GGA-PBEsol run on monoclinic Pb7Se3Te4 in Cm finished: unit-cell parameter a = 7.704 Å, b = 4.453 Å, cell length c = 25.57 Å
TM run on hexagonal BaZnGa (11-20) surface in P63/mmc, slab thickness = 10.9 Å finished: DOS near E_F (about ±0.2 eV) = 0.936 states/eV per atom
HSE run on RuPb3O6 in Cmc21 finished: computed largest spacing between adjacent energy levels near the Fermi level = 1.590 eV, computed energy separation between the highest filled and lowest empty states = 1.590 eV, maximum site-projected spin moment = 0.918 Bohr magnetons
GGA-PBEsol run on trigonal Ga6AsN5 in P31m finished: bulk modulus B_0 = 154 GPa
HSE run on Ge8S3Se4Te in Pm finished: computed largest spacing between adjacent energy levels near the Fermi level = 1.358 eV, computed energy separation between the highest filled and lowest empty states = 1.358 eV
r²SCAN run on monoclinic LaBi3In4O12 in Pm finished: average distance between La and its 8 nearest neighbours = 2.586 Å, average distance between Bi and its 8 nearest neighbours = 2.615 Å
r2SCAN+D3(BJ) run on monoclinic Ga2AlN3 in Pm, V_N⁰ (site 4 of 6), 48-site supercell finished: net spin magnetisation per cell = 1 Bohr magnetons, maximum site-projected spin moment = 0.099 Bohr magnetons
r2SCAN+D3(BJ) run on tetragonal Zr4NbPd3 in P4/mmm finished: formation enthalpy = -0.45 eV per atom
HSEsol run on hexagonal Rh2Al5 in P63/mmc finished: DOS near E_F (about ±0.4 eV) = 0.109 states/eV per atom
r²SCAN run on monoclinic CsCrP2S7 in C2, N_S (site 4 of 4), site fraction 1/28 (remark: doubtful: two programs disagree under PBEsol) finished: maximum site-projected spin moment = 2.846 Bohr magnetons
HSE run on hexagonal BaPtZn (11-20) surface in P-6m2, slab thickness = 8.8 Å (remark: doubtful: it includes the strain energy of another functional's geometry) finished: E_surf = 0.65 J/m2
TM run on tetragonal SrMoNiP2 in I-4m2, C_i⁰, 25 atoms per supercell, pure elements as reference (remark: doubtful: it includes the strain energy of another functional's geometry) finished: E_f = 1.11 eV
PET-OMat-S (machine-learned potential) run on monoclinic Ca2Fe3RuSi2P2 in C2 finished: bulk modulus B_0 = 104 GPa
MACE-MPA-0 (machine-learned potential) run on tetragonal Ti2Fe in I4/mmm finished: softest optical mode frequency at q = 0 (negative if unstable) = 200.7 cm^-1
GGA-PBEsol run on rhombohedral Mg4RhPd2Ag in R-3m, V_Rh⁰, 32-site supercell finished: DOS near E_F (about ±0.4 eV) = 0.399 states/eV per atom
r²SCAN run on Sc8RuCu2 in P-1, neutral Sc interstitial, 33-atom cell, from the pure elements finished: E_f = 2.83 eV
HSE run on A15 Nb3Al in Pm-3n, Be substituting for Al, 1 in 8 finished: substitution energy = 1.24 eV
HSE run on SrHfO3 in Cmcm, Mg substituting for Sr (4-fold site), 12.5% Mg finished: unit-cell parameter a = 8.074 Å, b = 8.139 Å, cell length c = 8.141 Å, average distance from the dopant site to its 4 nearest neighbors = 2.164 Å, ΔV_atom/V_atom = -2.247 %
r²SCAN run on monoclinic In3P2As (0 1 0) surface in Cc, slab thickness = 6.3 Å finished: mean nearest-neighbour distance = 2.553 Å, separation of the film's two opposite outermost atomic planes = 4.824 Å, shortest nearest-neighbor distance = 2.515 Å
B3PW91 run on monoclinic Al2NP in Cm, Ge_P (site 1 of 2), site fraction 1/8 finished: computed energy separation between the highest filled and lowest empty states = 0.000 eV
r²SCAN run on orthorhombic Cu2Al4AsPSe4 in C222 finished: formation enthalpy = -0.73 eV per atom
r²SCAN run on tetragonal KNaGdTaO5 (1 0 0) surface in P4/nmm, slab thickness = 5.6 Å finished: maximum site-projected spin moment = 6.891 Bohr magnetons
GGA-PBEsol run on Sr2Pt4NiGa3 in P-4m2, neutral Ga vacancy (5-fold site), 30-atom cell, from the pure elements finished: E_f = 1.90 eV
r²SCAN run on monoclinic Y3Pt2Zn9 in C2/m, V_Y⁰ (next to 4 Pt and 12 Zn), 28-site supercell finished: average outward relaxation of the first-neighbor shell around the defect = -0.045 Å, maximum change in position of a host atom = 0.308 Å
HSE run on monoclinic Co2Pt4CuAl (0 1 0) surface in Cm, slab thickness = 4.1 Å finished: DOS near E_F (about ±0.2 eV) = 0.257 states/eV per atom, degree of spin polarisation around E_F = 8.12 %, maximum site-projected spin moment = 2.607 Bohr magnetons
r2SCAN+D4 run on hexagonal MgAg3Zn3 (0001) surface in P63/m, slab thickness = 9.0 Å finished: E_surf = 1.08 J/m2
vdW-DF-C09 run on trigonal ScInSnF6 in P3, sheet, 2L finished: computed minimum direct energy gap = 2.079 eV
GGA-PBEsol run on tetragonal BaRh2GeP (1 0 0) surface in I4mm, slab thickness = 4.0 Å finished: WF = 4.22 eV
WC run on BaPt2Al2 in I4/mmm finished: DOS near E_F (about ±0.2 eV) = 0.430 states/eV per atom
PET-OMat-S (machine-learned potential) run on rock-salt PbSe in Fm-3m, Pd substituting for Pb, 1 in 16 finished: substitution energy = 1.86 eV
r²SCAN run on orthorhombic Zr2PtSi2Ge (1 0 0) surface in Pmn21, slab thickness = 6.0 Å finished: DOS near E_F (about ±0.2 eV) = 0.531 states/eV per atom
r²SCAN run on rhombohedral GaTe (gallium(II) telluride) in R-3m finished: computed band gap = 0.54 eV; vs experiment: GaTe (layered, C2/m): band gap 1.8 eV (0 K)